Simulation summary

- T′-type La₃Ni₂O₆, biaxial ε∥ = +2.4%, (001) plane: r2SCAN relative change in the (001) interplanar spacing -1.525 %